Within transition-state theory on optB88-vdW//r²SCAN+rVV10 (no better than guessing on published processes), the initial uptake of (1-ethyl-1,4-cyclohexadiene)(ethylbenzene)ruthenium after the inhibitor 3-hexyne (100 Pa; a full layer wherever it stays) on bare ruthenium(0001) versus amorphous SiO2, OH coverage 4.1 nm⁻² (precursor partial pressure 10 Pa) (remark: r2SCAN+rVV10 missed its lab check on sticking probabilities; first steps on ideal surfaces, not a film's selectivity; one patch of a glass that a learned potential made; the reference surface relaxed to a lower form; the slab has a lower form; this approach missed its lab check on selectivity; uptake on Ru(0001) is rough; uptake on SiO2 is rough) is found to have a log10[uptake rate on Ru(0001) / uptake rate on SiO2] at 150 °C of -87.8.